Calculated properties

Q: What does DFT-r2SCAN give for ordered Cd₀.₈₇₅Zn₀.₁₂₅S (space group P3m1)?
A: The E_f is -0.83 eV per atom.